Calculated properties

Crystal, Space group, Case, Functional, Remark, Result
rhombohedral BaTiO3, R3m, interstitial F, r²SCAN with HSE06 band edges, a lower state may be missing; the guest may have taken a host atom's site, most positive stable charge 2 e
HfZrO4, P21, "Sb on Zr's site, an ordered alloy", r²SCAN with HSE06 band edges, this method missed its lab check, most positive stable charge 1 e; lower limit of the stable charge states -1 e
3R-MoS2, R3m, interstitial As, DFT-HSE06, a lower state may be missing; a charge may not be stable; a further charge may be stable; this method missed its lab check, most positive stable charge 3 e
2H-WSe₂, -, C-for-Se substitution, r²SCAN+rVV10 with HSE06 band edges, a further charge may be stable, most positive stable charge 0.00 e; lower limit of the stable charge states -1 e
4H-SiC, -, "K-for-Si substitution, lattice site of multiplicity 2 and Wyckoff letter a, bonded to 4 C, bond lengths averaging 1.88 Å", DD-RSH-CAM, -, most positive stable charge 1 e; lower limit of the stable charge states -3 e
monoclinic HfO₂, -, Au at an interstitial site, DFT-HSE06, a further charge may be stable; a lower state may be missing; the carriers may be the host's own; this method missed its lab check, most positive stable charge 3 e; lower limit of the stable charge states -1 e
rhombohedral Sb2Te3, R-3m, Sn on Sb's site, DFT-HSE06, this method missed its lab check, most positive stable charge 0.00 e; lower limit of the stable charge states -1 e
InAs, -, Pt-for-In substitution, DD-RSH-CAM, this method missed its lab check, most positive stable charge 1 e; lower limit of the stable charge states 0.00 e
alpha-GeTe, R3m, C at an interstitial site, r²SCAN+rVV10 with HSE06 band edges, a lower state may be missing; this method missed its lab check, most positive stable charge 0.00 e; lower limit of the stable charge states -2 e
zinc-blende GeSi, F-43m, Re on Ge's site, DFT-HSE06, -, most positive stable charge 0.00 e; lower limit of the stable charge states -1 e
zincblende BP, -, Ru-for-B substitution, DD-RSH-CAM, -, most positive stable charge 1 e; lower limit of the stable charge states -1 e
α-Al2O3, R-3c, Sc on Al's site, r²SCAN with HSE06 band edges, -, most positive stable charge 0.00 e; lower limit of the stable charge states -1 e
beta-Ga₂O₃, -, "Re-for-Ga substitution, Wyckoff letter i, multiplicity 4, bonded to 6 O, mean bond length 2.00 Å", r²SCAN with HSE06 band edges, the carriers may be the host's own; a charge may not be stable; a further charge may be stable, most positive stable charge 4 e
cubic Y₂O₃, -, "Bi-for-Y substitution, lattice site of multiplicity 8 and Wyckoff letter a, bonded to 6 O, bond lengths averaging 2.28 Å", DD-RSH-CAM, a further charge may be stable, most positive stable charge 2 e; lower limit of the stable charge states -2 e
rutile SnO₂, P4₂/mnm, Br-for-O substitution, DD-RSH-CAM, a further charge may be stable; this method missed its lab check, most positive stable charge 1 e; lower limit of the stable charge states 0.00 e
As2Se3, C2/m, "F on Se's site, on the 4i site with 3 As neighbours at a mean 2.64 Å", r²SCAN+rVV10 with HSE06 band edges, this method missed its lab check, most positive stable charge 1 e; lower limit of the stable charge states -1 e